Computed values

We ran PET-OMat-S (machine-learned potential) on Ti2NbWCu2 [P4mm, #99] and found that its bulk modulus B is 154 GPa.

We ran r2SCAN+D3(BJ) on Sb4Se4TeS [C2/m, #12] and found that its bulk modulus B is 34 GPa.

We ran SevenNet-0 (machine-learned potential) on K2BaCd2Te4 [C2/m, #12] and found that its bulk modulus B is 12 GPa.

We ran PBEsol on CdZn2STe2 [P3m1, #156] and found that its bulk modulus B is 54 GPa.

We ran MACE-MPA-0 (machine-learned potential) on HfTiMoNi [F-43m, #216] and found that its bulk modulus B is 149 GPa.

When In5SnSb2AsTe [P1, #1] is calculated with PET-OMat-S (machine-learned potential), the bulk modulus B is 37 GPa.

We ran r2SCAN+rVV10 on CoCuCrS4 [P222, #16] (remark: doubtful) and found that its bulk modulus B is 29 GPa.

We ran r²SCAN on Hf2Ni2AlSb [I-42d, #122] and found that its bulk modulus B is 139 GPa.